## α-Al2O3, Zn_Al, net spin 2 μB at charge +1 and 1 μB at charge 0
DD-r2SCAN results
(0/+) donor level above the valence band: 1.53 eV
(0/+) donor level below the conduction band: 8.62 eV